NbSi (Cmcm), (010) surface, ending in Si over Nb by r²SCAN => mean in-plane tensile surface stress 4.3 N/m
Ta2MoO6 (C2/m), (310) surface, ending in O over O, TaO and Mo by r²SCAN => Mo magnetic moment (topmost sites, within atomic spheres) 2.41 μB